{"compound": "HCOOH(a) → CHOH(a) + O(a) on Ru(0001) precovered with 1.3 2,3-dimethylbutadiene/nm²", "system": "1.59 nm² cell, dmbd: 2,3-dimethylbutadiene", "method": "harmonic transition-state theory on r2SCAN+rVV10//rev-vdW-DF2", "remark": "the same calculation in rev-vdW-DF2 missed its lab check on clean surfaces' barriers; an adsorbed state may be short-lived", "base-10 logarithm of the per-site reverse rate constant in s⁻¹ at 300 °C and unit coverages": 0.9}
{"compound": "CH3CH2I(ads) → C2H5(ads) + I(ads) on Ir(111) at an I precoverage of 4.8 nm⁻²", "system": "simulation cell of 1.03 nm² in the surface plane", "method": "harmonic transition-state theory on RPBE//rev-vdW-DF2", "remark": "further bonds break past the saddle", "base-10 logarithm of the per-site reverse rate constant in s⁻¹ at 300 °C and unit coverages": 6.8}